Simulation summary

Cr-Pd-Pt compound CrPd2Pt8 (C2/m, monoclinic)
functional: r²SCAN
E_f: -0.15 eV atom⁻¹

Cu3FeS4 (copper iron sulfide) (I-42m, tetragonal)
functional: r²SCAN
d(log moment)/d(log volume): 0.91
K: 85.4 GPa

Ca-Pt-Ag compound Ca5Pt2Ag2 (Cmce, orthorhombic)
functional: r²SCAN
bare conduction-electron plasma energy Ep: 3.07 eV
lowest principal unscreened plasma frequency: 2.85 eV
first (lowest) plasmon energy: 9.73 eV
−ε′/ε″ (633 nm): 0.50
percentage of solar radiation absorbed by an opaque slab: 41 %
fraction of daylight transmitted by a 10-nm-thick film: 40 %

La-Sc-Al compound LaSc5Al4 (P4/mmm, tetragonal)
functional: r²SCAN
EFG Vzz (La): -15.2 ×10²¹ V/m²
ηQ(La): 0.00
magnitude of the La quadrupole coupling constant: 75.6 MHz
highest nuclear quadrupole resonance frequency of lanthanum: 16.2 MHz